Calculated properties

Compound  Case  Functional  Remark  Result
amorphous InGaZnO4 (cooled at 3 K/ps)  O atom (bonded to 1 In, 1 Ga and 2 Zn; to 1 In, 2 Ga and 1 Zn without the defect; 3.66 Å from the defect) at interstitial H (charge -1; as a hydroxyl; nearest metals Ga at 2.4 Å, In at 2.5 Å, Zn at 2.6 Å, In at 2.6 Å and Ga at 3.5 Å)  HSE06 on r2SCAN geometries  such values missed their lab check; a learned potential made the glass; metals trap two of the electrons, and in HSE06 such forms are almost never as stable as charge +1; includes a lasting rearrangement of the glass  quadrupole coupling C_Q of ¹⁷O -3.91 MHz
amorphous phase of In-Ga-Zn-O with 10:1:1 cation stoichiometry  O atom (bonded to 2 In, 1 Ga and 1 Zn at 1.89 to 2.26 Å), defect-free, melt-quenched sample 2  LAK on r2SCAN geometries  such values missed their lab check; a learned potential made the glass  quadrupole coupling C_Q of ¹⁷O 2.16 MHz
amorphous In-Ga-Zn oxide (In:Ga:Zn = 3:1:1)  O atom (bonded to 2 In, 1 Ga and 1 Zn; 3.46 Å from the defect) at an O vacancy (charge 0; the missing O was bonded to 3 In; nearest metals In at 1.9 Å, In at 1.9 Å, In at 2.0 Å, Ga at 3.5 Å and In at 3.8 Å)  HSE06 on r2SCAN geometries  such values missed their lab check; a learned potential made the glass  quadrupole coupling C_Q of ¹⁷O 3.14 MHz
amorphous phase of In-Ga-Zn-O with 5:1:6 cation stoichiometry  O atom (bonded to 3 In and 1 Zn at 1.98 to 2.38 Å), defect-free, melt-quenched sample 2  LAK on r2SCAN geometries  such values missed their lab check; a learned potential made the glass  quadrupole coupling C_Q of ¹⁷O -1.64 MHz
amorphous phase of In-Ga-Zn-O with 4:1:1 cation stoichiometry  O atom (bonded to 2 In and 1 Ga at 1.83 to 2.09 Å), defect-free, melt-quenched sample 3  HSE06 on r2SCAN geometries  such values missed their lab check; a learned potential made the glass  quadrupole coupling C_Q of ¹⁷O 5.49 MHz
amorphous In-Ga-Zn oxide (In:Ga:Zn = 1:1:4)  O atom (bonded to 1 Ga and 3 Zn at 1.87 to 2.04 Å), defect-free, quenched sample 3  DFT (r2SCAN)  such values missed their lab check; a learned potential made the glass  quadrupole coupling C_Q of ¹⁷O 2.44 MHz; field-gradient asymmetry η 0.68
a-InZnO (In:Zn = 5:1)  O atom (bonded to 4 In at 2.10 to 2.38 Å), defect-free, melt-quenched sample 1  r2SCAN with semicore states  such values missed their lab check; a learned potential made the glass  quadrupole coupling C_Q of ¹⁷O 2.10 MHz
amorphous phase of In-Ga-Zn-O with 1:4:1 cation stoichiometry  O atom (bonded to 1 In and 3 Ga; 3.70 Å from the defect) at interstitial H (charge +1; as a hydroxyl; nearest metals In at 2.5 Å, In at 2.7 Å, Ga at 3.0 Å, In at 3.2 Å and In at 3.3 Å)  HSE06 on r2SCAN geometries  such values missed their lab check; a learned potential made the glass  quadrupole coupling C_Q of ¹⁷O 4.13 MHz
a-InGaO (In:Ga = 1:1)  O atom (bonded to 1 In and 2 Ga; 3.67 Å from the defect) at an O vacancy (charge +2; the missing O was bonded to 2 In and 1 Ga; nearest metals In at 2.1 Å, Ga at 2.5 Å, In at 2.6 Å, In at 3.2 Å and In at 3.3 Å)  DFT (r2SCAN)  such values missed their lab check; a learned potential made the glass; includes a lasting rearrangement of the glass  quadrupole coupling C_Q of ¹⁷O 6.81 MHz; field-gradient asymmetry η 0.12
amorphous phase of In-Ga-Zn-O with 3:1:2 cation stoichiometry  O atom (bonded to 3 In and 1 Zn; 3.50 Å from the defect) at interstitial H (charge -1; as H on metal; nearest metals Zn at 1.7 Å, In at 2.0 Å, Ga at 2.9 Å, Zn at 2.9 Å and Zn at 3.2 Å)  HSE06 on r2SCAN geometries  such values missed their lab check; a learned potential made the glass; usually not the lowest form at this charge; the sign means little, as η is near 1  quadrupole coupling C_Q of ¹⁷O 1.85 MHz
amorphous In-Ga-Zn oxide (In:Ga:Zn = 2:1:1)  O atom (bonded to 2 In and 1 Zn at 1.90 to 2.06 Å), defect-free, quenched sample 1  HSE06 on r2SCAN geometries  such values missed their lab check; a learned potential made the glass  quadrupole coupling C_Q of ¹⁷O 5.01 MHz
amorphous phase of In-Ga-Zn-O with 2:1:2 cation stoichiometry  O atom (bonded to 1 In and 3 Zn; 3.34 Å from the defect) at an O vacancy holding one H (charge +1; as H on metal; the missing O was bonded to 2 In and 2 Zn; nearest metals Zn at 1.8 Å, Zn at 1.9 Å, In at 2.2 Å, In at 2.6 Å and Ga at 3.4 Å)  LAK on r2SCAN geometries  such values missed their lab check; a learned potential made the glass; the sign means little, as η is near 1  quadrupole coupling C_Q of ¹⁷O -1.87 MHz
amorphous In-Ga-Zn oxide (In:Ga:Zn = 4:2:3)  O atom (bonded to 2 In and 2 Zn at 1.93 to 2.24 Å), defect-free, quenched sample 2  HSE06 on r2SCAN geometries  such values missed their lab check; a learned potential made the glass; the sign means little, as η is near 1  quadrupole coupling C_Q of ¹⁷O -2.18 MHz
amorphous In-Zn oxide (In:Zn = 1:3)  O atom (bonded to 2 In and 2 Zn; 3.69 Å from the defect) at interstitial H (charge -1; as a hydroxyl; nearest metals Zn at 2.4 Å, Zn at 2.5 Å, Zn at 2.6 Å, Zn at 2.6 Å and Zn at 2.7 Å)  HSE06 on r2SCAN geometries  such values missed their lab check; a learned potential made the glass; it may ionize in a larger cell; metals trap two of the electrons, and in HSE06 such forms are almost never as stable as charge +1; the sign means little, as η is near 1  quadrupole coupling C_Q of ¹⁷O -1.75 MHz
amorphous In-Ga-Zn oxide (In:Ga:Zn = 2:2:1)  O atom (of a hydroxyl; neighbours Ga at 1.90 Å (which has 4 O), In at 2.26 Å (5 O); H at 0.975 Å; 0.97 Å from the defect) at interstitial H (charge -1; as a hydroxyl; nearest metals Ga at 2.3 Å, Ga at 2.8 Å, In at 2.9 Å, Zn at 2.9 Å and In at 3.3 Å)  DFT (r2SCAN)  such values missed their lab check; a learned potential made the glass; metals trap two of the electrons, and in HSE06 such forms are almost never as stable as charge +1; includes a lasting rearrangement of the glass  quadrupole coupling C_Q of ¹⁷O 7.10 MHz; field-gradient asymmetry η 0.71
amorphous phase of In-Ga-Zn-O with 1:3:6 cation stoichiometry  O atom (bonded to 1 In and 2 Zn; 3.56 Å from the defect) at interstitial H (charge -1; as a hydroxyl; nearest metals Zn at 2.4 Å, Zn at 2.7 Å, In at 2.7 Å, In at 2.7 Å and In at 2.8 Å)  DFT (r2SCAN)  such values missed their lab check; a learned potential made the glass; metals trap two of the electrons, and in HSE06 such forms are almost never as stable as charge +1; includes a lasting rearrangement of the glass  quadrupole coupling C_Q of ¹⁷O 4.97 MHz; field-gradient asymmetry η 0.85
a-In₂O₃  O atom (bonded to 3 In; 2.47 Å from the defect) at an O vacancy (charge 0; the missing O was bonded to 4 In; nearest metals In at 1.6 Å, In at 1.8 Å, In at 2.2 Å, In at 2.5 Å and In at 3.6 Å)  LAK on r2SCAN geometries  such values missed their lab check; a learned potential made the glass  quadrupole coupling C_Q of ¹⁷O 5.58 MHz
a-InGaO (In:Ga = 1:2)  O atom (bonded to 1 In and 3 Ga; 3.04 Å from the defect) at an O vacancy holding one H (charge -1; as H on metal; the missing O was bonded to 1 In and 3 Ga; nearest metals In at 2.0 Å, Ga at 2.1 Å, Ga at 2.2 Å, Ga at 2.4 Å and Ga at 3.2 Å)  DFT (r2SCAN)  such values missed their lab check; a learned potential made the glass; metals trap two of the electrons, and in HSE06 such forms are almost never as stable as charge +1; the sign means little, as η is near 1  quadrupole coupling C_Q of ¹⁷O -1.87 MHz; field-gradient asymmetry η 0.90